When Nb$_2$Ru$_3$Al (Cmmm, orthorhombic) is calculated with optB88-vdW, the DOS within ~0.2 eV of E$_F$ is 0.655 states/eV per atom.
When A15 Nb$_3$Ir is calculated with r²SCAN+SOC, the DOS within ~0.2 eV of E$_F$ is 0.572 states/eV per atom.
When Ta$_4$Nb$_3$ (P6/mmm, hexagonal) (-3.6% biaxial strain in the (0001) plane) is calculated with r²SCAN-L, the DOS within ~0.2 eV of E$_F$ is 0.825 states/eV per atom, the total energy per atom referenced to zero strain is 54.10 meV per atom and the avg. in-plane stress (+ = tension) is -14.30 GPa.
We ran vdW-DF-cx on ZnAu$_2$Sn (Fm$\bar{3}$m, cubic) (on the lattice of MgAu2Sn) and found that its DOS within ~0.2 eV of E$_F$ is 0.380 states/eV per atom and its mean carrier speed at the Fermi energy is 11.97 10⁵ m/s.
When MoNbCN (P2$_1$/m, monoclinic) (on the lattice of TiNbCN) is calculated with r²SCAN, the DOS within ~0.2 eV of E$_F$ is 0.392 states/eV per atom.
We ran HSEsol on Co3Cd2B2 (Cmmm) and found that its DOS within ~0.2 eV of E$_F$ is 0.237 states/eV per atom, its spin polarization near the Fermi level is -26.28 % and its maximum site-projected spin moment is 1.926 μB.
When RhPtAl$_2$ (Cmmm, orthorhombic) is calculated with r²SCAN+SOC, the DOS within ~0.2 eV of E$_F$ is 0.313 states/eV per atom, the mean carrier speed at the Fermi energy is 7.190 10⁵ m/s and the energy relative to the I4/mmm phase is 15.80 meV per atom.
When Zr2PtAl3 (Cmmm) is calculated with TM, the DOS within ~0.2 eV of E$_F$ is 0.599 states/eV per atom.
When Ti2SSeTe2 (P3m1) (-1.2% biaxial strain in the (0001) plane) is calculated with rVV10, the DOS within ~0.2 eV of E$_F$ is 0.499 states/eV per atom, the total energy per atom referenced to zero strain is 2.550 meV per atom and the avg. in-plane stress (+ = tension) is -1.349 GPa.
We ran HSE06 on HfRhPtZn (I$\bar{4}$m2, tetragonal) and found that its DOS within ~0.2 eV of E$_F$ is 0.228 states/eV per atom, its mean carrier speed at the Fermi energy is 8.939 10⁵ m/s, its isotropic shear modulus μ (Hill approximation) is 79.67 GPa, its VRH Young's modulus is 210.7 GPa, its elastic constant C$_{11}$ is 252.8 GPa and its elastic constant C$_{12}$ is 162.1 GPa.
When BaNi$_3$Ga$_2$ (P6/mmm, hexagonal) is calculated with BEEF-vdW, the DOS within ~0.2 eV of E$_F$ is 0.434 states/eV per atom.
We ran r²SCAN+rVV10 on TiIrCoAl (F$\bar{4}$3m, cubic) and found that its DOS within ~0.2 eV of E$_F$ is 0.268 states/eV per atom, its mean carrier speed at the Fermi energy is 4.598 10⁵ m/s, its spin polarization near the Fermi level is 99.91 % and its maximum site-projected spin moment is 1.279 μB.